Simulation summary

compound; symmetry; theory; calculated direct–fundamental bandgap difference (TASK) [eV]
Ba6ZrO8; Fm-3m; TASK; 0.00